First-principles data

## C13H22O4 (P-1, No. 2)
r2SCAN+rVV10 results
effective mass mn* for electrons 24° away from [11−1]: 1.5 mₑ
effective mass mn* for electrons 12° away from [1−10]: 2.4 mₑ
effective mass mn* for electrons 12° away from [111]: 11 mₑ

## Y8GaGe3Se4 (R-3m, No. 166)
r2SCAN+rVV10 results
average volume per atom: 24.7 Å³ per atom